Calculated properties

When a Zr-for-Ir substitution (Zr_Ir) in Nb3Ir intermetallic (Pm-3n, no. 223) (substituted fraction x = 1/8) is calculated with GGA-PBEsol, the density of states N(E) averaged over approximately E_F ± 0.4 eV is 0.824 states/eV per atom.
We ran HSE06 hybrid DFT on a Cl-for-Te substitution (Cl_Te) (next to 2 V and 1 Zr) in a sheet of Zr2VS4Te2 (substituted fraction x = 1/6) (remark: doubtful: it includes the strain energy of another functional's geometry) and found that its ΔE_sub is -1.87 eV.
When the neutral Sr vacancy (V_Sr) (13-fold site) in Sr4Zn intermetallic (I4/mmm, no. 139) (cell size N_atoms = 25) is calculated with r2SCAN meta-GGA, the average outward breathing displacement of the defect's nearest neighbours is -0.055 angstrom and the maximum host-atom displacement is 1.673 angstrom.
We ran GGA-PBEsol on an O-for-N substitution (O_N) (site 1 of 4) in hafnium titanium nitride (Hf2Ti5N7) (R-3m, no. 166) (x_O = 3.57%) and found that its density of states N(E) averaged over approximately E_F ± 0.4 eV is 0.376 states/eV per atom.
When a F-for-O substitution (F_O) (next to 3 Hf) in lead hafnium oxide (PbHfO3) (P-1, no. 2) (substituted fraction x = 1/18) is calculated with r2SCAN meta-GGA, the lattice parameter along the a axis is 4.009 angstrom, the lattice parameter b is 5.876 angstrom, the lattice constant c is 7.039 angstrom, the average distance from the impurity site to the 3 nearest atoms is 2.254 angstrom and the ΔV_atom/V_atom is 2.136 %.
When a neutral S interstitial in Pb4SnS4Se (Cm) (30-atom cell, from the pure elements) is calculated with HSE06 hybrid DFT (remark: doubtful: it includes the strain energy of another functional's geometry), the ΔE_f is 1.34 eV.
We ran HSE06 hybrid DFT on a Cd-for-In substitution (Cd_In) in Pd3InSn2 intermetallic (C2/m, no. 12) (substituted fraction x = 1/6) and found that its ΔE_sub is 0.46 eV.
We ran vdW-DF-C09 on V2RhGa (I4/mmm) and found that its density of states N(E) averaged over approximately E_F ± 0.4 eV is 0.775 states/eV per atom.
When a neutral Y-on-Au antisite in Y4AuAg3 (P4/mmm) (32-atom cell, from the pure elements) is calculated with PET-MAD-S 1.6 (machine-learned potential), the ΔE_f is 2.97 eV.
When an Ag-for-Zn substitution (Ag_Zn) (site 1 of 4) in Ti3NbZn8 intermetallic (P3m1, no. 156) (substituted fraction x = 1/24) is calculated with GGA-PBEsol, the density of states N(E) averaged over approximately E_F ± 0.4 eV is 0.798 states/eV per atom, the spin polarization P close to the Fermi level is -8.86 %, the total spin magnetic moment of the cell is 9.735 μB and the largest single-site spin moment (m_max) is 1.056 μB.
We ran GGA-PBEsol on Si substituting for N (site 2 of 2) in SrMg2N2 (P4mm) (1 in 16) and found that its total spin magnetic moment of the cell is 0.998 μB and its largest single-site spin moment (m_max) is 0.163 μB.
When Mo2W2Cr9 intermetallic (R3m, no. 160) is calculated with r2SCAN-L, the calculated E_g is 0.00 eV.
When the (010) face of gallium oxide (Ga2O3) (Pbcn, no. 60) (5.0 Å thick film) is calculated with DFT-LDA (remark: doubtful: it includes the strain energy of another functional's geometry), the specific surface energy is 1.73 J/m2.
We ran GGA-PBEsol on neutral interstitial Ar (Ar_i) in ZnSn4 intermetallic (C2/c, no. 15) (cell size N_atoms = 30) and found that its maximum host-atom displacement is 2.897 angstrom.
When a Sr-for-Ba substitution (Sr_Ba) in BaGa4 intermetallic (I4/mmm, no. 139) (substituted fraction x = 1/5) is calculated with PET-MAD-S 1.6 (machine-learned potential), the ΔE_sub is 0.23 eV.
When a (11-20) film of La2Al2Se (about 9 Å thick (on the ordered crystal's own axes), with Lu for the outermost La) is calculated with HISS, the calculated E_g is 0.00 eV.
We ran r2SCAN meta-GGA on a Ti-for-Hf substitution (Ti_Hf) in hafnium niobium tungsten carbide (HfNb3WC5) (R3m, no. 160) (substituted fraction x = 1/4) and found that its lattice parameter along the a axis is 3.165 angstrom, its lattice constant c is 38.73 angstrom, its average distance from the impurity site to the 6 nearest atoms is 2.237 angstrom and its ΔV_atom/V_atom is -0.765 %.
We ran HSE06 hybrid DFT on the Cs2SnBrI3 (100) surface (Immm, no. 71) (14.4 Å thick film) and found that its calculated E_g is 1.79 eV.
When PdAu7 intermetallic (Fm-3m, no. 225) is calculated with r2SCAN+rVV10+SOC, the ΔE_f is -0.05 eV atom⁻¹.
When the (11-20) face of zirconium aluminum nitride (Zr2AlN) (R-3m, no. 166) (6.4 Å thick film) is calculated with HSE06 hybrid DFT, the calculated E_g is 0.00 eV.
We ran DD-r2SCANH on a Fe-for-Ge substitution (Fe_Ge) in Sr2GeO4 (P2_1/c, no. 14) (substituted fraction x = 1/4) and found that its calculated energy separation between the highest filled and lowest empty states is 3.200 eV, its total spin magnetic moment of the cell is 4 μB and its largest single-site spin moment (m_max) is 3.434 μB.
We ran HSE12s on a Hg-for-In substitution (Hg_In) in cubic double perovskite Cs2KInCl6 (substituted fraction x = 1/4) and found that its calculated largest energy gap near the Fermi level is 4.208 eV, its calculated energy separation between the highest filled and lowest empty states is 0.000 eV, its total spin magnetic moment of the cell is 1 μB and its largest single-site spin moment (m_max) is 0.136 μB.
When Hf substituting for Au in Au3Cu (Pm-3m) (8.33% Hf) is calculated with r2SCAN meta-GGA, the lattice parameter along the a axis is 4.031 angstrom, the average distance from the impurity site to the 12 nearest atoms is 2.834 angstrom and the ΔV_atom/V_atom is 1.581 %.
We ran PET-OMat-S (machine-learned potential) on a neutral native Cl interstitial (Cl_i) in barium zinc chloride (BaZnCl4) (Pbcn, no. 60) (pure-element reservoirs, 24-atom supercell) and found that its ΔE_f is 0.64 eV.
When ScFeCo2Sb2 (Pmn21) is calculated with r2SCAN meta-GGA, the bulk modulus B_0 is 121 GPa.
When the (001) face of LuSn2 intermetallic (Cmcm, no. 63) (6.4 Å thick film) is calculated with r2SCAN meta-GGA, the specific surface energy is 1.04 J/m2.
We ran r2SCAN meta-GGA on the neutral Cu vacancy (V_Cu) in yttrium manganese copper carbide (Y2MnCuC) (P4/mmm, no. 123) (cell size N_atoms = 30) (remark: not the ground state) and found that its average outward breathing displacement of the defect's nearest neighbours is 0.002 angstrom and its maximum host-atom displacement is 0.018 angstrom.
We ran GGA-PBEsol on a Fe-for-Pt substitution (Fe_Pt) in Ru5Pt4 intermetallic (I4/mmm, no. 139) (substituted fraction x = 1/12) and found that its ΔE_sub is 0.20 eV.
We ran r2SCAN meta-GGA on a Nb-for-Ti substitution (Nb_Ti) in titanium manganese telluride (TiMnTe4) (P-3m1, no. 164) (substituted fraction x = 1/4) (remark: doubtful) and found that its total spin magnetic moment of the cell is 12.46 μB.
When In2AlGa3P6 (Cm) is calculated with r2SCAN meta-GGA, the ΔE_f is -0.32 eV atom⁻¹.
We ran PET-MAD-S 1.6 (machine-learned potential) on gallium bismuth antimonide (Ga4BiSb3) (P-43m, no. 215) and found that its ΔE_f is -0.18 eV atom⁻¹.
We ran HSE06 hybrid DFT on the (110) face of lithium aluminum telluride (LiAlTe2) (I-42d, no. 122) (11.2 Å thick film) and found that its electron affinity is 3.36 eV.